{"compound": "Al substituting for Mo at the (211) twin boundary in C11b MoSi2", "system": "one solute atom per 0.85 nm²", "method": "r2SCAN", "remark": "not checked against measurements", "E_seg at the most stable segregation site, relative to a substitutional site in bulk MoSi₂ (negative if bound) [eV]": -1.69}
{"compound": "Si substituting for Mo at the coincidence interface of tetragonal MoSi2(110) with TiN(001)", "system": "substituting on the most compressed Mo site, one antisite atom per 1.06 nm², matched at 6:12 surface cells, rotated by 1.7°, TiN strained by 2.7% and -3.8%", "method": "r2SCAN", "remark": "not checked against measurements; an idealized interface, with no sites tried inside the TiN", "impurity segregation energy with respect to a substitutional lattice site in bulk MoSi₂ (negative if bound) [eV]": -1.48}